Calculations on WVTi2N2 in P4mm, #99 with HSE yield a DOS within ~0.2 eV of E_F of 0.418 states/eV per atom.
Calculations on VMg3O4 in P2/c, #13 with r2SCAN+rVV10 yield an electron effective mass of 0.38 m_0.
With GGA-PBEsol, we obtain for Ta2NiIrPt2Zn2 in C222 (+0.8% biaxial strain in the (001) plane) a lowest ω_opt(Γ) (< 0 if imaginary) of 65.12 cm^-1.
With GGA-PBEsol, we obtain for Al2BiLaO6 in R3, #146 an orientationally averaged effective hole mass (harmonic average) of 2.022 m_0, a Hill-averaged shear modulus G_H of 105.8 GPa, a polycrystalline Young's modulus (Hill) of 263.4 GPa, an elastic stiffness c11 of 340.8 GPa and an elastic stiffness c12 of 121.5 GPa.
Calculations on B5P3Sb2 in R3m (+3% biaxial strain in the (0001) plane, other dimensions held) with GGA-PBEsol yield an energy relative to the unstrained structure of 25.77 meV atom⁻¹ and a mean in-plane normal stress in the tension-positive convention of 9.203 GPa.
With DFT-LDA, we obtain for ZrHf2S2Se4 in C2 a calculated E_gap of 0.5 eV.
With SevenNet-0 (machine-learned potential), we obtain for GaHf2C in P6_3/mmc, #194 a formation energy per atom of -0.8 eV per atom.
With r²SCAN, we obtain for HgSrBaAs2 in Cmc2_1, #36 an electron effective mass of 0.12 m_0.
With Stillinger-Weber (force field), we obtain for HgCd2S2Te in I-4m2, #119 a Hill-averaged shear modulus G_H of 25.38 GPa, a polycrystalline Young's modulus (Hill) of 65.95 GPa, an elastic stiffness c11 of 85.58 GPa, an elastic stiffness c12 of 32.92 GPa, an elastic stiffness c13 of 43.01 GPa and an elastic stiffness c33 of 83.84 GPa.
Calculations on GaIrGe in F-43m, #216 with GGA-PBEsol yield a formation energy per atom of -0.3 eV per atom.
With mBEEF, we obtain for NbNi2Si2 in I4/mmm a mean atomic volume of 13 Å³/atom.
Calculations on C15 Pt2La with HSE yield a formation energy per atom of -1.2 eV per atom.